DFT results

detailed balance with unit sticking on r2SCAN+rVV10//rev-vdW-DF2 gives adsorbed Al(CH3CH(CH2)CH3)3 on the aluminum-terminated (110) surface of Al3Ti (remark: the same calculation in rev-vdW-DF2 missed its lab check on binding energies) a log10 of the thermal desorption rate constant k_des in s⁻¹ at 200 °C of 7.6, a log10 of the thermal desorption rate constant k_des in s⁻¹ at 300 °C of 9.6 and a log10 of the thermal desorption rate constant k_des in s⁻¹ at 400 °C of 10.9.
detailed balance with unit sticking on r2SCAN+rVV10//rev-vdW-DF2 gives Al(N(CH3)2)2(acac) adsorbed on Al-terminated RuAl(100) (acac: acetylacetonate) (remark: the same calculation in rev-vdW-DF2 missed its lab check on binding energies) a log10 of the thermal desorption rate constant k_des in s⁻¹ at 200 °C of -14.5, a log10 of the thermal desorption rate constant k_des in s⁻¹ at 300 °C of -8.2 and a log10 of the thermal desorption rate constant k_des in s⁻¹ at 400 °C of -3.8.
detailed balance with unit sticking on rev-vdW-DF2 predicts that Zn(iPr-amd)(C2H5) adsorbed on Co(0001) (iPr-amd: N,N'-diisopropylacetamidinate) (remark: this method missed its lab check on binding energies) has a log10 of the thermal desorption rate constant k_des in s⁻¹ at 200 °C of -2.6, a log10 of the thermal desorption rate constant k_des in s⁻¹ at 300 °C of 1.4 and a log10 of the thermal desorption rate constant k_des in s⁻¹ at 400 °C of 4.2.
detailed balance with unit sticking on rev-vdW-DF2 predicts that Sc(acac)3 adsorbed on Al/Sc-terminated Al3Sc(111) (acac: acetylacetonate) (remark: this method missed its lab check on binding energies) has a log10 of the thermal desorption rate constant k_des in s⁻¹ at 200 °C of -8.9, a log10 of the thermal desorption rate constant k_des in s⁻¹ at 300 °C of -3.4 and a log10 of the thermal desorption rate constant k_des in s⁻¹ at 400 °C of 0.4.